Simulation summary

formula & system & theory & remark & result \\
\hline
amorphous SiO2 surface with 4.1 OH groups per square nanometer & reaction O-H* + O-Ga(NMe2)2* → (O)2Ga(NMe2)* + HNMe2 (later ligand exchange; following O-H* + Ga(NMe2)3 → O-Ga(NMe2)2* + HNMe2; the grafted Ga is bonded to one O and one OH of the surface), 1.45 nm² surface cell & RPBE//r2SCAN+rVV10 & r2SCAN+rVV10 missed its lab check on barriers; one patch of a glass that a learned potential made; the starting surface has a lower form & activation barrier, largest rise from a minimum to a saddle 0.04 eV; ΔE‡_rev (adsorbed products → TS) 0.10 eV \\
hydroxylated bixbyite In2O3(111) with 3.4 bridging OH/nm² & reaction O-H* + InI3 → O-InI2* + HI (first ligand exchange), surface cell area 1.78 nm² & rev-vdW-DF2//r2SCAN+rVV10 & r2SCAN+rVV10 missed its lab check on barriers; a barrierless path may exist; a lower path may exist; no saddle was found & activation energy with respect to the adsorbed reactant 2.00 eV \\
clean (110) surface of GaAs & reaction AlMe3 → AlMe2* + Me* (dissociative adsorption), surface cell area 1.35 nm² & rev-vdW-DF2//r2SCAN+rVV10 & r2SCAN+rVV10 missed its lab check on barriers & activation energy with respect to the adsorbed reactant 0.25 eV; apparent barrier referenced to separated reactants -0.70 eV; ΔE‡_rev 0.35 eV \\
Ge(111), with one H on each top Ge atom & etch step I(g) → I (on its neighbour Ge), with the surface's Ge-Ge (the named bond) parted, which frees GeI3 (the first reaction of I• near the Ge-Ge back bond of (*Ge)GeI3), 1.25 nm² cell & HSE06-D3(BJ)//r2SCAN+rVV10 with a ωB97M-V cluster correction & r2SCAN+rVV10 missed its lab check on barriers; a barrierless path may exist; a lower path may exist; another bond may react more easily; semilocal DFT tends to lower or remove radicals' barriers & reaction barrier with respect to the adsorbed reactant 1.00 eV; activation barrier in the reverse direction 1.43 eV \\
GaN(0001), with NH2 on three in four of the top Ga atoms and NH3 on the rest & etch step *Ga + *NH2 + HI(g) → *Ga-I + NH3(g) (HI turning NH2 into NH3), 1.05 nm² cell & ωB97M-V//r2SCAN+rVV10 & not checked against measurements; a higher saddle may lie on the way; the polar slab has an unscreened field; the saddle covers only a later part of the step; the saddle may be that of another motion & activation barrier relative to the initial state 1.08 eV; energy of the TS referenced to the separated reactants 0.06 eV \\
Si(001)-2×1 slab with Ge as its top layer and no other adsorbates & reaction SiHCl* → SiH* + Cl* (decomposition of an adsorbed fragment; the group's Cl moves to a surface Ge atom that is two bonds from its site) bridging the two atoms of one dimer (Ge and Ge), 2.36 nm² surface cell & r2SCAN+rVV10 & this method missed its lab check on barriers; other bonds change too & activation energy 1.25 eV; barrier ΔE‡ to the back reaction 0.71 eV \\
clean (110) surface of InAs & reaction NH3 → NH2* + H* (dissociative adsorption), surface cell area 1.57 nm² & ωB97M-V//r2SCAN+rVV10 & r2SCAN+rVV10 missed its lab check on barriers & activation energy with respect to the adsorbed reactant 2.28 eV; apparent barrier referenced to separated reactants 1.12 eV; ΔE‡_rev 0.62 eV \\
NH2/NH-terminated β-Si3N4(0001) (6.0 and 6.0 nm⁻², respectively) & reaction N-Zr(C5H5)(NH2)(NMe2)* + NH3 → N-Zr(C5H5)(NH2)2* + HNMe2 (co-reactant's ligand exchange; following N-H* + ZrCp(NMe2)3 → N-Zr(C5H5)(NMe2)2* + HNMe2 and then N-Zr(C5H5)(NMe2)2* + NH3 → N-Zr(C5H5)(NH2)(NMe2)* + HNMe2; the grafted Zr is bonded to one NH of the surface), 1.50 nm² surface cell & HSE06-D3(BJ)//r2SCAN+rVV10 & r2SCAN+rVV10 missed its lab check on barriers & ΔE‡ relative to the adsorbed reactants 1.03 eV; E(TS) − E(separated reactants) 0.63 eV; ΔE‡_rev (adsorbed products → TS) 0.41 eV \\
hydroxylated monoclinic ZrO2 (-111) with terminal OH, bridging OH and H2O densities of 2.3, 2.3 and 2.3 nm⁻² respectively & reaction O-H* + SiH3(NiPr2) → O-SiH3* + HNiPr2 (first ligand exchange), surface cell area 1.33 nm² & HSE06-D3(BJ)//r2SCAN+rVV10 & r2SCAN+rVV10 missed its lab check on barriers; other bonds change too & activation energy with respect to the adsorbed reactant 0.12 eV; apparent barrier referenced to separated reactants -1.29 eV; ΔE‡_rev (adsorbed products) 0.43 eV \\
otherwise bare Si(001)-(2×1) & reaction F* + H* → HF(g) (recombinative desorption) at the two atoms of one dimer (Si-F and Si-H), surface cell area 2.36 nm² & rev-vdW-DF2//r2SCAN+rVV10 & r2SCAN+rVV10 missed its lab check on barriers; a lower path may exist; no saddle was found & activation energy 2.81 eV \\
H-terminated 4H-SiC(0001) (one H per surface Si atom) & etch step (*C)Si(OH)3 + H2O(g) → *CH + Si(OH)4(g) (H2O breaking the last Si-C back bond; once the site has reacted with 2 H2O), 0.98 nm² supercell & HSE06-D3(BJ)//r2SCAN+rVV10 & r2SCAN+rVV10 missed its lab check on barriers; on the hexagonally stacked one of this polytype's two terraces & reaction barrier measured from the adsorbed initial state 1.65 eV; ΔE‡ measured from the separated reactants 1.11 eV \\
non-crystalline ZnSnO3 & reaction Sn-O + H2O → Sn-OH + H-O of one molecule with one Sn-O bond, for the bond with the lowest-energy transition state found & r2SCAN on r2SCAN+rVV10 geometries & barely checked against measurements; a learned potential made the glass; probably about 0.2 eV too low, to judge by coupled cluster on molecules; the search is unsure in glasses with a metal; the molecule may have easier ways to react; the attacked bond doesn't fully break & reaction barrier measured from the molecule's most stable state beside the bond 0.76 eV \\
otherwise clean GaP(110) & reaction H* + H* → H2(g) (recombinative desorption) at two bonded surface atoms (Ga-H and P-H), 1.25 nm² cell & rev-vdW-DF2//r2SCAN+rVV10 & r2SCAN+rVV10 missed its lab check on barriers; a higher saddle may lie on the way & activation energy 1.62 eV \\
fluorinated wurtzite ZnO(10-10), with 11.9 F per nm² & ligand transfer F* + PCl3 → Cl* + PFCl2, which hands Cl to a top Zn atom (originally bonded to 4 F and 1 O), 1.34 nm² cell & r2SCAN+rVV10 & this method missed its lab check on barriers; a higher saddle may lie on the way; the barrier may be largely the molecule's release from another site; the surface is metastable, as it has a lower form & reaction barrier with respect to the adsorbed reactant 0.52 eV; energy of the TS referenced to the separated reactants -0.16 eV; barrier for the reverse step, starting from the adsorbed products 0.68 eV \\
Pd(111) at zero adsorbate coverage & etch step HCl(g) → Cl (on 3 Pd) + H (on 3 Pd) (HCl breaking its H-Cl bond), surface unit cell of 1.05 nm² & r2SCAN+rVV10 & not checked against measurements; no saddle was found; r2SCAN+rVV10's magnetism here may be an artefact & activation barrier relative to the initial state 0.00 eV \\
bare In0.5Ga0.5As(110) & etch step *In + *AsH2 + HF(g) → *In-F + AsH3(g) (HF turning AsH2 into AsH3, with its F going to In; once the site has reacted with 2 HF), 1.46 nm² cell & rev-vdW-DF2//r2SCAN+rVV10 & not checked against measurements; a higher saddle may lie on the way; the alloy is an ordered stand-in; the barrier may be largely the molecule's release from another site; the saddle covers only a later part of the step & reaction barrier measured from the adsorbed initial state 0.46 eV; ΔE‡ measured from the separated reactants -0.02 eV; effective activation energy E_a,eff (largest rise from any state to any subsequent state, desorption included) 0.80 eV \\
otherwise clean GaN(10-10) surface & reaction CH3* + H* → CH4(g) (recombinative desorption) at two bonded surface atoms (B-CH3 and N-H), surface cell area 1.32 nm² & RPBE//r2SCAN+rVV10 & r2SCAN+rVV10 missed its lab check on barriers & activation energy 2.06 eV; ΔE‡_rev (adsorbed products) 2.05 eV \\
bare a-HfO2 slab & etch step NF3(g) → 2 F (each on 1 Hf) + NF (on 1 O), with the surface's Hf-O parted (NF3 breaking its N-F bond), surface unit cell of 1.19 nm² & ωB97M-V//r2SCAN+rVV10 & not checked against measurements; one patch of a glass that a learned potential made & reaction barrier with respect to the adsorbed reactant 0.33 eV; energy of the TS referenced to the separated reactants -0.25 eV; activation barrier in the reverse direction 4.79 eV; maximum energy climb along the reaction path, from any state to a later one 0.33 eV \\
otherwise clean GaN(10-10) surface & reaction H* + H* → H2(g) (recombinative desorption) at two bonded surface atoms (Sc-H and N-H), surface cell area 1.32 nm² & r2SCAN+rVV10 & this method missed its lab check on barriers & activation energy 0.84 eV; ΔE‡_rev (adsorbed products) 0.29 eV; E_a,overall incl. desorption (largest energy increase from any state to a later one) 0.84 eV \\
adsorbate-free NiO(100) & etch step COF2(g) → COF (on 1 Ni and 1 O) + F (on 2 Ni), with the surface's Ni-O parted (COF2 breaking its C-F bond), surface unit cell of 1.38 nm² & r2SCAN+rVV10 & not checked against measurements; a higher saddle may lie on the way; a lower path may exist; no Hubbard U; the path starts from an adduct; the saddle covers only a later part of the step; the saddle covers only part of the step; the saddle may be that of another motion & reaction barrier with respect to the adsorbed reactant 0.67 eV; energy of the TS referenced to the separated reactants -0.48 eV; activation barrier in the reverse direction 0.06 eV \\
bare α-MoO3(010) & ligand transfer O* + SOF2 → O-SOF* + F*, which hands F to a top Mo atom (originally bonded to 6 O), 1.29 nm² cell & RPBE//r2SCAN+rVV10 & not checked against measurements; the slab may be too thin & reaction barrier with respect to the adsorbed reactant 1.86 eV; energy of the TS referenced to the separated reactants 2.16 eV; activation barrier in the reverse direction 0.84 eV; maximum energy climb along the reaction path, from any state to a later one 2.16 eV \\
fluorinated (110) face of rutile-phase SnO2 carrying 9.3 fluorine atoms per square nanometer & ligand transfer F* + SiHCl(CH3)2 → Cl* + SiHF(CH3)2, which hands Cl to a top Sn atom (originally bonded to 5 O and 1 F), surface unit cell of 1.29 nm² & r2SCAN+rVV10 & this method missed its lab check on barriers; a lower path may exist; sensitive to the slab's thickness & reaction barrier with respect to the adsorbed reactant 1.09 eV; energy of the TS referenced to the separated reactants 0.60 eV; barrier for the reverse step, starting from the adsorbed products 1.77 eV; E_a,overall (largest rise from any state to a later one, incl. desorption) 1.09 eV \\
non-crystalline CaMgSi2O6 & reaction Si-O + NH3 → Si-NH2 + H-O of one molecule with one Si-O bond, at a representative 1.68 Å Si–O bond, with the attacked Si coordinated by 4 O, and the leaving O by 2 Si and 1 Mg at 96° and 126° to that bond & r2SCAN on r2SCAN+rVV10 geometries & barely checked against measurements; a learned potential made the glass; other bonds change too; probably about 0.2 eV too low, to judge by coupled cluster on molecules; the search is unsure in glasses with a metal; includes the molecule's move from another atom, where it may react more easily & reaction barrier measured from the molecule's most stable state beside the bond 0.98 eV \\
pristine α-Al2O3(0001) & etch step Br2(g) → Br (on 1 Al) + Br (on 1 O), with the surface's O-Al formed (Br2 breaking its Br-Br bond), 1.37 nm² supercell & rev-vdW-DF2//r2SCAN+rVV10 & not checked against measurements & energy barrier measured from the path's initial state 0.41 eV; ΔE‡ measured from the separated reactants -0.35 eV; reverse barrier (from the adsorbed state) 0.41 eV \\